When Pt3Y4Si (Pmm2) is calculated with r2SCAN meta-GGA, the maximum ρλ over the transport axes is 57.5 ×10⁻¹⁶ Ω m².